Relaxed structures from a DFT study of RhF6 adsorbed on Rh(111) precovered with 9.9 Si per nm²

They can include metastable forms and reference structures, such as a clean host or a free molecule. Learned potentials proposed many of the starting structures, and made any amorphous part.

A slab (F6Rh65Si10), relaxed in rev-vdW-DF2 with the first 32 atoms held:
81
Lattice="10.7803 0 0 -5.3901 9.336 0 0 0 25" pbc="T T F"
Rh 0 1.556 6
Rh 2.695 1.556 6
Rh 5.39 1.556 6
Rh 8.085 1.556 6
Rh -1.347 3.89 6
Rh 1.347 3.89 6
Rh 4.043 3.89 6
Rh 6.738 3.89 6
Rh -2.695 6.224 6
Rh 0 6.224 6
Rh 2.695 6.224 6
Rh 5.39 6.224 6
Rh -4.043 8.558 6
Rh -1.348 8.558 6
Rh 1.348 8.558 6
Rh 4.043 8.558 6
Rh 1.347 0.778 8.2
Rh 4.043 0.778 8.2
Rh 6.738 0.778 8.2
Rh 9.433 0.778 8.2
Rh 0 3.112 8.2
Rh 2.695 3.112 8.2
Rh 5.39 3.112 8.2
Rh 8.085 3.112 8.2
Rh -1.347 5.446 8.2
Rh 1.347 5.446 8.2
Rh 4.043 5.446 8.2
Rh 6.738 5.446 8.2
Rh -2.695 7.78 8.2
Rh 0 7.78 8.2
Rh 2.695 7.78 8.2
Rh 5.39 7.78 8.2
Rh 9.418 2.338 10.345
Rh -2.692 4.673 10.33
Rh 0.006 4.671 10.349
Rh 1.349 7.007 10.345
Rh 6.731 7.002 10.347
Rh 2.692 0.005 10.391
Rh 5.385 0.016 10.385
Rh 8.077 0.003 10.379
Rh 1.356 2.336 10.367
Rh 4.046 2.337 10.405
Rh 6.736 2.328 10.388
Rh 2.703 4.672 10.366
Rh 5.388 4.66 10.365
Rh -1.357 7.006 10.36
Rh 4.044 7.012 10.382
Rh 5.363 9.331 10.373
Rh 0.009 1.57 12.545
Rh 6.776 3.92 12.529
Rh 1.298 8.515 12.545
Rh -1.353 3.919 12.584
Rh 1.349 3.887 12.623
Rh -2.711 6.198 12.597
Rh 0.013 6.224 12.609
Rh 2.669 6.228 12.591
Rh 5.403 6.206 12.643
Rh -4.069 8.567 12.607
Rh 8.104 1.621 12.712
Rh 4.03 3.889 12.738
Rh -1.344 8.52 12.685
Rh 2.635 1.544 12.767
Rh 5.42 1.543 12.834
Rh 4.022 8.553 12.782
Si 7.796 0.014 14.295
Si 5.611 3.298 14.319
Si 4.007 0.681 14.395
Si -1.202 2.415 14.442
Si -4.022 7.043 14.445
Si 1.07 0.729 14.462
Si 0.011 4.695 14.492
Si 2.648 4.706 14.488
Si -1.368 6.904 14.461
Si 4.049 6.888 14.486
F 7.522 0.097 15.899
F 5.832 3.462 15.925
F 3.982 0.579 16.028
Rh 5.887 1.396 17.017
F 7.458 2.128 17.719
F 0.418 9.085 17.893
F 4.59 2.34 17.973

A slab (F6Rh65Si10), relaxed in rev-vdW-DF2 with the first 32 atoms held:
81
Lattice="10.7803 0 0 -5.3901 9.336 0 0 0 25" pbc="T T F"
Rh 0 1.556 6
Rh 2.695 1.556 6
Rh 5.39 1.556 6
Rh 8.085 1.556 6
Rh -1.347 3.89 6
Rh 1.347 3.89 6
Rh 4.043 3.89 6
Rh 6.738 3.89 6
Rh -2.695 6.224 6
Rh 0 6.224 6
Rh 2.695 6.224 6
Rh 5.39 6.224 6
Rh -4.043 8.558 6
Rh -1.348 8.558 6
Rh 1.348 8.558 6
Rh 4.043 8.558 6
Rh 1.347 0.778 8.2
Rh 4.043 0.778 8.2
Rh 6.738 0.778 8.2
Rh 9.433 0.778 8.2
Rh 0 3.112 8.2
Rh 2.695 3.112 8.2
Rh 5.39 3.112 8.2
Rh 8.085 3.112 8.2
Rh -1.347 5.446 8.2
Rh 1.347 5.446 8.2
Rh 4.043 5.446 8.2
Rh 6.738 5.446 8.2
Rh -2.695 7.78 8.2
Rh 0 7.78 8.2
Rh 2.695 7.78 8.2
Rh 5.39 7.78 8.2
Rh 10.773 0.003 10.342
Rh 9.42 2.334 10.344
Rh -2.69 4.674 10.328
Rh 6.73 6.997 10.346
Rh 2.698 0.008 10.386
Rh 5.388 0.011 10.384
Rh 1.355 2.343 10.383
Rh 4.042 2.34 10.394
Rh 6.731 2.336 10.365
Rh 0 4.669 10.358
Rh 2.694 4.67 10.377
Rh 5.385 4.667 10.364
Rh -1.356 7.004 10.364
Rh 1.351 6.997 10.378
Rh 4.034 6.997 10.382
Rh 2.679 9.331 10.366
Rh 6.767 3.906 12.517
Rh 0.002 1.551 12.57
Rh -1.389 3.886 12.59
Rh -2.709 6.197 12.608
Rh 0.001 6.234 12.612
Rh 1.332 8.546 12.602
Rh -4.06 8.572 12.582
Rh 4.038 8.57 12.61
Rh 8.082 1.566 12.663
Rh 1.306 3.88 12.661
Rh 4.079 3.883 12.689
Rh 2.679 6.248 12.716
Rh 5.41 6.223 12.658
Rh -1.325 8.527 12.693
Rh 2.642 1.549 12.763
Rh 5.429 1.553 12.753
Si 5.607 3.254 14.341
Si 2.679 4.576 14.334
Si 4.058 0.725 14.367
Si -1.288 2.3 14.444
Si -4.019 7.081 14.445
Si 2.579 9.278 14.433
Si 1.128 0.711 14.463
Si -0.144 4.662 14.468
Si -1.374 6.928 14.474
Si 4.073 7.113 14.486
F 6.299 3.564 15.816
F 2.815 4.24 15.933
F 4.142 0.763 15.999
Rh 4.455 2.899 16.889
F 4.74 4.552 17.707
F 5.742 1.887 17.784
F 2.918 2.339 17.779

A slab (F6Rh65Si10), relaxed in rev-vdW-DF2 with the first 32 atoms held:
81
Lattice="10.7803 0 0 -5.3901 9.336 0 0 0 25" pbc="T T F"
Rh 0 1.556 6
Rh 2.695 1.556 6
Rh 5.39 1.556 6
Rh 8.085 1.556 6
Rh -1.347 3.89 6
Rh 1.347 3.89 6
Rh 4.043 3.89 6
Rh 6.738 3.89 6
Rh -2.695 6.224 6
Rh 0 6.224 6
Rh 2.695 6.224 6
Rh 5.39 6.224 6
Rh -4.043 8.558 6
Rh -1.348 8.558 6
Rh 1.348 8.558 6
Rh 4.043 8.558 6
Rh 1.347 0.778 8.2
Rh 4.043 0.778 8.2
Rh 6.738 0.778 8.2
Rh 9.433 0.778 8.2
Rh 0 3.112 8.2
Rh 2.695 3.112 8.2
Rh 5.39 3.112 8.2
Rh 8.085 3.112 8.2
Rh -1.347 5.446 8.2
Rh 1.347 5.446 8.2
Rh 4.043 5.446 8.2
Rh 6.738 5.446 8.2
Rh -2.695 7.78 8.2
Rh 0 7.78 8.2
Rh 2.695 7.78 8.2
Rh 5.39 7.78 8.2
Rh -1.362 6.99 10.336
Rh 1.354 7.002 10.333
Rh 6.736 6.997 10.345
Rh 2.683 0.013 10.357
Rh 5.386 0.018 10.354
Rh 8.082 0.005 10.374
Rh 10.752 0.01 10.396
Rh 1.328 2.342 10.374
Rh 4.053 2.342 10.39
Rh 6.75 2.332 10.396
Rh 9.426 2.333 10.388
Rh -2.682 4.666 10.362
Rh 0.001 4.667 10.359
Rh 2.702 4.672 10.367
Rh 5.395 4.657 10.371
Rh 4.045 7.014 10.378
Rh 1.283 8.517 12.509
Rh 2.673 1.533 12.63
Rh 1.365 3.886 12.615
Rh 6.762 3.922 12.558
Rh -2.715 6.219 12.647
Rh 2.668 6.226 12.592
Rh 5.403 6.209 12.629
Rh 0.003 6.257 12.58
Rh -4.062 8.561 12.575
Rh -1.354 8.556 12.56
Rh 0.04 1.55 12.74
Rh -1.349 3.949 12.656
Rh 4.034 3.885 12.749
Rh 5.354 1.513 12.777
Rh 8.048 1.58 12.756
Rh 4.022 8.542 12.753
Si 5.592 3.196 14.317
Si 2.387 9.235 14.293
Si -1.349 2.445 14.353
Si -1.328 7.076 14.446
Si 1.349 0.628 14.491
Si 3.962 0.59 14.49
Si 2.668 4.715 14.49
Si 0.075 4.842 14.458
Si 4.068 6.888 14.478
Si -4.051 7.081 14.457
F 5.798 3.209 15.926
F 2.012 9.166 15.885
F -1.366 2.438 15.991
Rh 7.444 1.827 17.016
F 5.837 1.192 17.734
F 7.615 3.471 17.889
F 8.688 0.81 17.969

A slab (F6Rh65Si10), relaxed in rev-vdW-DF2 with the first 32 atoms held:
81
Lattice="10.7803 0 0 -5.3901 9.336 0 0 0 25" pbc="T T F"
Rh 0 1.556 6
Rh 2.695 1.556 6
Rh 5.39 1.556 6
Rh 8.085 1.556 6
Rh -1.347 3.89 6
Rh 1.347 3.89 6
Rh 4.043 3.89 6
Rh 6.738 3.89 6
Rh -2.695 6.224 6
Rh 0 6.224 6
Rh 2.695 6.224 6
Rh 5.39 6.224 6
Rh -4.043 8.558 6
Rh -1.348 8.558 6
Rh 1.348 8.558 6
Rh 4.043 8.558 6
Rh 1.347 0.778 8.2
Rh 4.043 0.778 8.2
Rh 6.738 0.778 8.2
Rh 9.433 0.778 8.2
Rh 0 3.112 8.2
Rh 2.695 3.112 8.2
Rh 5.39 3.112 8.2
Rh 8.085 3.112 8.2
Rh -1.347 5.446 8.2
Rh 1.347 5.446 8.2
Rh 4.043 5.446 8.2
Rh 6.738 5.446 8.2
Rh -2.695 7.78 8.2
Rh 0 7.78 8.2
Rh 2.695 7.78 8.2
Rh 5.39 7.78 8.2
Rh 9.424 2.345 10.349
Rh 5.399 4.66 10.348
Rh 0.016 9.324 10.342
Rh 2.699 0.007 10.359
Rh 8.081 0.011 10.38
Rh 10.776 0.001 10.369
Rh 1.334 2.348 10.393
Rh 4.038 2.317 10.356
Rh 6.76 2.339 10.398
Rh 0.002 4.663 10.386
Rh 2.664 4.66 10.36
Rh 8.074 4.683 10.374
Rh -4.039 7.013 10.378
Rh -1.353 6.974 10.378
Rh 1.341 7.002 10.37
Rh 4.044 7 10.375
Rh -1.362 3.896 12.442
Rh 4.068 3.878 12.483
Rh -1.328 8.561 12.534
Rh 1.362 8.56 12.537
Rh -0.053 1.528 12.58
Rh 5.418 1.525 12.627
Rh 2.677 6.227 12.604
Rh 5.383 6.208 12.602
Rh -4.064 8.607 12.561
Rh 4.026 8.57 12.641
Rh 2.712 1.513 12.713
Rh 6.719 3.85 12.738
Rh 0.02 6.238 12.714
Rh 8.106 1.503 12.835
Rh -2.725 6.208 12.85
Rh 1.395 3.893 13.104
Si 4.114 0.661 14.446
Si 5.207 3.112 14.428
Si 4.035 7.043 14.433
Si 6.531 7.3 14.426
Si 1.245 1.857 14.465
Si 3.194 4.716 14.486
Si -1.295 7.252 14.48
Si 8.014 4.482 14.591
Rh -0.92 3.045 14.706
Si 0.134 5.058 14.772
Si 7.916 0.86 15.05
F 1.702 8.811 15.332
F 9.24 0.63 15.97
F 1.569 1.43 15.988
F 7.059 1.854 16.019
F 7.313 4.933 15.993
F 0.877 5.568 16.122

A slab (F6Rh65Si10), relaxed in rev-vdW-DF2 with the first 32 atoms held:
81
Lattice="10.7803 0 0 -5.3901 9.336 0 0 0 25" pbc="T T F"
Rh 0 1.556 6
Rh 2.695 1.556 6
Rh 5.39 1.556 6
Rh 8.085 1.556 6
Rh -1.347 3.89 6
Rh 1.347 3.89 6
Rh 4.043 3.89 6
Rh 6.738 3.89 6
Rh -2.695 6.224 6
Rh 0 6.224 6
Rh 2.695 6.224 6
Rh 5.39 6.224 6
Rh -4.043 8.558 6
Rh -1.348 8.558 6
Rh 1.348 8.558 6
Rh 4.043 8.558 6
Rh 1.347 0.778 8.2
Rh 4.043 0.778 8.2
Rh 6.738 0.778 8.2
Rh 9.433 0.778 8.2
Rh 0 3.112 8.2
Rh 2.695 3.112 8.2
Rh 5.39 3.112 8.2
Rh 8.085 3.112 8.2
Rh -1.347 5.446 8.2
Rh 1.347 5.446 8.2
Rh 4.043 5.446 8.2
Rh 6.738 5.446 8.2
Rh -2.695 7.78 8.2
Rh 0 7.78 8.2
Rh 2.695 7.78 8.2
Rh 5.39 7.78 8.2
Rh 9.434 2.327 10.347
Rh -2.686 4.679 10.311
Rh -0.001 0.006 10.363
Rh 2.695 0.003 10.404
Rh 1.356 2.337 10.405
Rh 4.032 2.33 10.396
Rh 6.73 2.343 10.359
Rh 0.002 4.667 10.354
Rh 2.682 4.674 10.363
Rh 5.388 4.665 10.357
Rh -1.352 7.003 10.36
Rh 1.355 6.996 10.38
Rh 4.033 6.999 10.38
Rh 6.73 7.013 10.359
Rh -0.004 9.329 10.364
Rh 2.683 9.328 10.361
Rh -0.035 1.574 12.641
Rh 8.064 1.56 12.616
Rh -1.404 3.896 12.558
Rh 4.094 3.877 12.616
Rh 6.756 3.9 12.553
Rh -2.709 6.193 12.585
Rh -0.002 6.235 12.608
Rh 5.401 6.213 12.622
Rh 1.329 8.552 12.611
Rh 4.03 8.563 12.62
Rh 5.429 1.581 12.659
Rh 1.298 3.894 12.674
Rh 2.681 6.235 12.724
Rh -4.059 8.547 12.673
Rh -1.316 8.53 12.705
Rh 2.691 1.572 12.849
Si 2.74 4.513 14.317
Si 4.213 0.741 14.38
Si 1.174 0.756 14.357
Si 9.35 2.374 14.431
Si 5.576 3.267 14.41
Si 6.759 6.948 14.448
Si 2.588 9.296 14.426
Si -0.174 4.656 14.457
Si -1.384 6.916 14.469
Si 4.081 7.084 14.479
F 2.782 4.176 15.905
F 4.4 0.61 16.002
F 1.016 0.741 15.985
Rh 2.745 1.897 17.004
F 1.321 2.847 17.747
F 4.211 2.764 17.769
F 2.691 0.319 17.993
